Crystal; Case; Method; Remark; Result
asymmetrical tilt grain boundary Σ3 (110)/(114), rotation axis [1-10], in fcc Au; -; DFT-r2SCAN; -; minimum Au-Au distance 2.80 Å
adsorbate-free Ir(111); "C atom (bonded to O and Mo, and to Ir of the surface; one of 3 alike) of intact adsorbed Mo(CO)6, adsorbate coverage of 0.98 per nm²"; RPBE ΔSCF on r²SCAN+rVV10 geometries; "its lab check passed, but had no case like this; at best metastable, as a reacted form is lower"; C 1s binding energy (referenced to the Fermi level, calibrated to one measured line) 285.78 eV
wurtzite Zn0.67Mg0.33O doped with Ti (2.08% of cation sites), charge-compensated by cation vacancies (2.08% of cation sites); no applied stress, one SQS realization with cell contents Zn30Mg16TiO48; DFT (LDA); not checked against measurements; "a-axis lattice parameter 3.216 Å; lattice constant c 5.099 Å"
SiH(SiH3)2-Cl + HF2⁻ (Si-Cl cleavage in water, cluster model of halogen-etched Si); 3 additional explicit water molecules, 1 M etchant, associative mechanism; ωB97M-V/C-PCM//B3LYP-D4; "this method missed its lab check; the change with temperature is unreliable; rough, as its top isn't a saddle"; log10 k (Eyring, per bond, k in s⁻¹, 80 °C, 1 M etchant) 6.6
gas-phase dissociative ionization e⁻ + SiI(NMe2) → SiI⁺ + NMe2 + 2 e⁻; -; B2GP-PLYP-D3(BJ)//ωB97X-D3(BJ); not checked against measurements; thermodynamic threshold energy at 0 K 11.08 eV
thermal ALD of Al3Sc on Al/Sc-terminated Al3Sc(111) from ScCp2Cl, then Al(CH3)3; doses: 10 Pa for 2 s then 100 Pa for 10 s, with 5 s purges; a mean-field microkinetic model on r²SCAN+rVV10//rev-vdW-DF2 (worse than guessing on published processes); "this model missed its lab check; the model has no sink for the precursor's carbon, so any that stays limits growth; the cycles deposit an excess of the co-reactant's metal, with solid C favoured; the co-reactant alone keeps depositing its own metal"; "net GPC (Al, 400 °C) 3.8 atoms/nm²; net GPC (Sc, 400 °C) 0.00 atoms/nm²"
the reaction Ru(EtCp)(dmpd)* + O* → Ru(cyclo[C(CH2CH3)CCHCHCH])(dmpd)* + OH* on Ru(10-15); dmpd: 2,4-dimethylpentadienyl; rev-vdW-DF2; the barrier may be far too high, as the path may not begin at the reactant's lowest pose; "stretched C-H bond length in the TS geometry (bond breaking) 1.40 Å; H-O bond length in the transition state (forming bond) 1.30 Å; magnitude of the TS imaginary frequency with the slab atoms held fixed 1500 1/cm; q_Bader(ads) at the TS -1.38 e; ZPVE correction to the forward barrier height -0.26 eV"
Gd/Nb co-substituted HfO2 (monoclinic, P21/c) with cation fractions of 6.25% and 6.25%, respectively; no applied stress, one SQS realization with cell contents Hf28Gd2Nb2O64; DFT-PBEsol; not checked against measurements; tr(ε_∞)/3 5.07
slab model of the orthorhombic Pca21 ZrO2 (001) surface (free-standing, 3 cation layers); P_s along c, 1 × (OH⁻ on the + face, H⁺ on the − face) adsorbed per cell of area 27 Å²; r²SCAN+rVV10; not checked against measurements; "d_1,2 (cation layers numbered from the P+ surface) 2.460 Å; d_2,3 (cation layers numbered from the P+ surface) 2.487 Å"
low-density amorphous structure of InGaZnO4 at 5.24 grams per cubic centimetre; "12 O atoms (those within 4 Å of the defect) at an O vacancy (charge 0; the missing O was bonded to 1 In, 1 Ga and 1 Zn; nearest metals In at 1.4 Å, Ga at 1.4 Å, Zn at 2.6 Å, Zn at 3.4 Å and Zn at 3.5 Å)"; DFT-r2SCAN; "not checked against measurements; a learned potential made the glass"; mean initial-state O 1s core-level shift (CLS) in binding energy vs. the same atoms without the defect 0.12 eV
gas-phase dissociation InEtCl2⁻ → InEtCl + Cl⁻; -; ωB97M-V//ωB97X-D3(BJ); not checked against measurements; ΔE of dissociation at 0 K 1.96 eV
layered hexagonal (held flat) GaN with La on 4.17% of the cation sites; stress-free, one quasi-random Ga46La2N48 cell; HSE06 on r²SCAN+rVV10 geometries; not checked against measurements; "valence band edge relative to the wurtzite VBM, with levels aligned at the anions 0.51 eV; lowest unoccupied level relative to that of the wurtzite phase, aligned at the anions -0.08 eV"